First-principles data

Compound  System  Theory  Remark  Segregation energy relative to the film center (negative = favorable) [eV per Si]
free-standing (001) slab of polar orthorhombic (Pca21) ZrO2 with 6 cation layers  polar c axis, 1×2 cell, 2 OH⁻ on the P+ face, 2 H⁺ on the P− face and 1 Si_Zr per 53 Å², Si in the P+ surface cation layer  one-shot HSE06 on r²SCAN+rVV10 orbitals and geometries  the same calculation in r2SCAN+rVV10 missed its lab check  -1.051
substrate-free HfO2 film 6 cation layers thick, cut parallel to the (101) plane of the tetragonal P42/nmc crystal  indexed on a 3.6 × 3.6 × 5.2 Å cell, 1×2 cell, bare, doped with 1 Si for Hf per 89 Å² cell, dopants in the outermost cation layer  PBEsol on r²SCAN+rVV10 geometries  the same calculation in r2SCAN+rVV10 missed its lab check; the doped film is only metastable  -0.208